Computed values

According to r2SCAN+rVV10, CsTlPdCl4 (No. 47) has an electric field gradient Vzz at Cs of 3.58 ×10²¹ V/m², an EFG asymmetry parameter η at the Cs site of 0.86, a magnitude of CQ(Cs) of 0.297 MHz, a highest Cs NQR frequency of 0.059 MHz, an electric field gradient Vzz at Tl of -4.80 ×10²¹ V/m² and an EFG asymmetry parameter η at the Tl site of 0.57.
According to r2SCAN, Y3Rh2Cu (P-3m1) has an electric field gradient Vzz at Cu of -0.04 ×10²¹ V/m².